First-principles data

Formula & Symmetry & System & Functional & Remark & Result \\
\hline
Fe$_{2}$Co$_{3}$PtNi$_{2}$ & Cmmm & - & DFT-HSE06 & doubtful: it includes the strain energy of another functional's geometry & E$_{f}$ -0.25 eV/atom \\
Co3Pd & P-6m2 & no spin & WC & - & density of states N(E) averaged over approximately E$_{F}$ ± 0.2 eV 3.091 states/eV per atom; avg. Fermi velocity v$_{F}$ 1.593 10⁵ m/s; energy relative to the ferromagnetically initialized state 296.0 meV per Co atom \\